Calculated properties

InAs (F4̄3m, cubic), under hydrostatic tension by r²SCAN => hydrostatic tensile stress at a mean linear strain of 12% 8.60 GPa, hydrostatic tensile stress at a mean linear strain of 14% 8.71 GPa, hydrostatic tensile stress at a mean linear strain of 16% 8.65 GPa, hydrostatic tensile stress at a mean linear strain of 18% 8.47 GPa